Si$_2$CGe [Pmn2$_1$], +3.6% shear strain between [001] and [010]; PBEsol; mean nearest-neighbour distance 2.015 angstrom; shortest Si–neighbor distance in the first coordination shell 1.901 angstrom; longest Si–X distance (X = first-shell neighbor) 1.983 angstrom
W$_3$Fe [R$\bar{3}$m]; PBE; DOS within ~0.2 eV of E$_F$ 0.749 states/eV per atom; average v$_F$ 4.641 10⁵ m/s; spin polarization ratio near the Fermi energy 30.91 %; max. atomic spin moment m$_s$ 2.310 μB
MoPt2-type WPt$_2$; PBE; formation enthalpy -0.34 eV per atom
α-HgI$_2$, -1.2% biaxial strain in the (001) plane; PET-OMAD-S+D3(BJ) (machine-learned potential); strain energy per atom 0.618 meV per atom; avg. in-plane stress (+ = tension) -0.228 GPa
Sn$_4$S$_5$Se$_3$ [Cm], -2.4% biaxial strain in the (001) plane, other dimensions held; PBEsol (remark: doubtful: the gap is so narrow that the bands may be inverted); directional harmonic mean hole mass ⟨1/m$_h$*⟩⁻¹ 0.652 m_e
Ti$_2$Sn [P6$_3$/mmc]; PBEsol; cell length a 4.689 angstrom; cell length c 5.561 angstrom; crystallographic density D$_x$ 6.725 g/cm3; mean nearest-neighbour distance 2.732 angstrom; shortest Ti–neighbor distance in the first coordination shell 2.707 angstrom; longest Ti–X distance (X = first-shell neighbor) 3.043 angstrom [measured: a = 4.65 Å (hP6)]
LaLuO$_3$ [P3m1]; HSE06; theoretical band gap 5.69 eV [measured: LaLuO3 (perovskite, Pnma): optical gap 5.6 eV]
LaYAl$_2$O$_6$ [I$\bar{4}$2m]; HSE06@PBE; theoretical lowest direct bandgap 5.433 eV
Zr$_3$N$_2$O$_3$ [Cmc2$_1$], +0.75% biaxial strain in the (001) plane; MACE-MPA-0 (machine-learned potential); strain energy per atom 1.606 meV per atom; avg. in-plane stress (+ = tension) 2.303 GPa
BaSrHf₂O₆ [P4/mmm]; MS2; theoretical lowest direct bandgap 3.950 eV
CoNi$_2$Cu [P4mm], -3% biaxial strain in the (001) plane; PBE; magnetic moment per atom 0.64 Bohr magnetons per atom
WS$_2$, two-dimensional crystal, +2% uniaxial strain in its plane, at right angles to a shortest lattice vector; PW91 (remark: without LO-TO splitting); highest-frequency Γ mode without LO–TO splitting 420 cm-1
InS, two-dimensional crystal, +0.8% uniaxial strain in its plane, at right angles to a shortest lattice vector; PBE+D2; average electron effective mass 0.24 m_e
Fe3Co10Mn [P3m1]; PBEsol; magnetic moment per atom 1.38 Bohr magnetons per atom
WGeSi [Cm], +2.4% uniaxial strain along [100], other dimensions held; PBEsol; mean nearest-neighbour distance 2.636 angstrom; shortest Ge–neighbor distance in the first coordination shell 2.644 angstrom; longest Ge–X distance (X = first-shell neighbor) 2.784 angstrom
FeCr$_2$S$_4$ [Fd$\bar{3}$m], -1.2% uniaxial strain along [110]; SevenNet-0 (machine-learned potential); strain energy per atom 0.410 meV per atom; applied uniaxial stress (σ > 0 for tension) -0.643 GPa
Sr$_2$ScNbO$_6$ [I4/m], +1.5% uniaxial strain along [100]; r2SCANh; theoretical lowest direct bandgap 4.302 eV
γ-TiAl, -2.4% biaxial strain in the (100) plane; LDA; DOS within ~0.2 eV of E$_F$ 0.834 states/eV per atom; average v$_F$ 3.952 10⁵ m/s; strain energy per atom 11.96 meV per atom; avg. in-plane stress (+ = tension) -5.354 GPa
Se [Pm-3m]; AM05; DOS within ~0.2 eV of E$_F$ 0.496 states/eV per atom; average v$_F$ 15.81 10⁵ m/s
Cr$_3$Pt [P6$_3$/mmc]; PBEsol; formation enthalpy -0.01 eV per atom
Li2PbO2 [P212121]; MACE-MPA-0 (machine-learned potential); polycrystalline shear modulus in the Voigt-Reuss-Hill approximation 20.49 GPa; Hill-averaged Young's modulus 49.62 GPa; Poisson's ratio ν$_H$ in the Hill approximation 0.211; longitudinal sound speed in the polycrystalline material 3.084 km/s; polycrystalline transverse sound velocity 1.867 km/s; θ$_D$^el 253.1 K
Fe$_2$Pt$_3$Pd$_3$ [P4mm], on the lattice of Fe2Pt3Ni3; PBEsol; mean nearest-neighbour distance 2.580 angstrom; average nearest-neighbor distance at the 12-coordinate Pd site 2.603 angstrom
PbTiO2S [P4/mmm]; PBE; formation enthalpy -1.73 eV per atom
zinc-blende ZnS, -1.5% biaxial strain in the (001) plane; PBE; crystallographic density D$_x$ 4.084 g/cm3; mean nearest-neighbour distance 2.344 angstrom; shortest S–neighbor distance in the first coordination shell 2.344 angstrom; longest S–X distance (X = first-shell neighbor) 2.344 angstrom; relative change in the (001) interplanar spacing 1.756 % [measured: unstrained ZnS (α, cubic, F-43m): density 4.09 g/cm³ (293 K)]